First-principles data

At the r2SCAN shifted to the HSE06 gap level, BiCaO3 (R3) shows a no(589 nm) of 2.93 and a refractive index nc at 589 nm of 2.97.
At the HSE06 level, CaFe(NO)(CN)5·4H2O (P-1) shows a computed direct band gap of 4.12 eV and a computed band gap including spin-orbit coupling of 4.12 eV.
At the r²SCAN level, ZnZr7 (Fm-3m) shows a volume-normalized absorption cross section of a small nanosphere in water (400–700 nm) of 16 μm²/μm³ and a volume-normalized absorption cross section of a small nanosphere in water (700–1350 nm) of 3.8 μm²/μm³.
According to r2SCAN+rVV10, Ba2OSe (Pnma) has a computed direct band gap of 2.29 eV.
According to r²SCAN, Pt2PdBa2 (Immm) has a magnitude of CQ(Pd) of 156 MHz and a highest ν_NQR(Pd) of 41.8 MHz.
According to r²SCAN, Hf6MnAl2 (P-62m) has a Mn spin moment magnitude (with SOC) of 2.53 Bohr magnetons.
At the r²SCAN level, Pt3IrNi2 (Cmmm) shows a formation enthalpy of -0.03 eV per atom.
According to r²SCAN, Ir2TiMg2 (Cmmm) has a mean Bader basin volume V_Bader of Mg of 10.1 Å³, a mean Bader basin volume V_Bader of Ti of 8.3 Å³ and a mean Bader basin volume V_Bader of Ir of 28.7 Å³.
According to r²SCAN, La6NiRh2 (P21/c) has a formation enthalpy of -0.44 eV per atom.
According to r2SCAN+U, Zn2MnWO6 (R3) has a separation of the two highest valence bands in the VBM spin channel of 0.00 eV.
According to HSE06, RuNp3Li3S8 (R-3m) has a computed energy gap for one spin direction of 2.62 eV.
At the HSE06 level, OsNiLi4O6 (C2) shows a magnitude of the largest Ni magnetic moment within atomic spheres of 1.67 Bohr magnetons, a magnitude of the largest Os magnetic moment within atomic spheres of 0.93 Bohr magnetons and a magnitude of the largest O magnetic moment within atomic spheres of 0.15 Bohr magnetons.
At the r2SCAN+U level, CrLi4O4 (Cmcm) shows a local magnetic moment on Cr of 1.54 Bohr magnetons.
At the r²SCAN level, Rh2MgLaSi2 (P-3m1) shows a density of states at the Fermi energy of 0.45 per eV per atom.
According to r2SCAN+rVV10, Sn2InK2Cl7 (Imm2) has an electron effective mass along a of 0.15 m₀ and an effective electron mass in the c direction of 1.4 m₀.
According to r2SCAN+U shifted to the HSE06 gap, Ra2CuV2F12 (P1) has a long-wavelength index of refraction of 1.58, an optical permittivity ε_opt of 2.49, a RI at 589 nm of 1.60, an optical birefringence (λ → ∞) of 0.034, a birefringence (λ = 589 nm) of 0.048 and an Abbe value of 35.
According to r²SCAN, CsGaS2O8 (P-3) has a formation enthalpy of -1.78 eV per atom.
At the r2SCAN+rVV10 level, C14H16BrNO4 (P21) shows an electron effective mass along the b axis of 5.0 m₀ and an electron effective mass along a of 20 m₀.
At the r2SCAN+rVV10 level, ScSBr (Pmmn) shows an average Bader charge of Sc of 1.89 e, an average Bader charge of S of -1.25 e and an average Bader charge of Br of -0.65 e.
According to r²SCAN, NiTmGe2 (Cmcm) has a B0 of 114 GPa.
At the r2SCAN+U level, pyrophanite (MnTiO3) (R-3) shows an elastic constant C15 of 7.2 GPa.
At the r²SCAN level, Pt2AuIn4 (R-3m) shows a bare plasma frequency ωpl of 6.38 eV, a r.m.s. Fermi speed of 9.12 ×10⁵ m/s, a product of electrical resistivity ρ and carrier mean free path λ of 11.7 ×10⁻¹⁶ Ω m², a minimum plasma frequency of 5.52 eV, a max. plasma freq. of 6.77 eV and a ρ × λ (best axis) of 10.9 ×10⁻¹⁶ Ω m².
According to r²SCAN, BeZn3Rb2F12 (R-3m) has a net magnetization of 0.095 T and a spin polarisation P(EF) of -100 %.
According to r²SCAN, Pt7MgCa2P3 (I-4m2) has an unscreened Drude plasma energy of 2.38 eV, a lowest principal unscreened plasma frequency of 1.29 eV, a lowest-energy plasmon of 15.92 eV, a localised surface plasmon Q factor (−ε1/ε2) for 633 nm light of 0.26, a solar absorptance of an opaque sample of 41 % and a visible light transmittance of a 10 nm film of 25 %.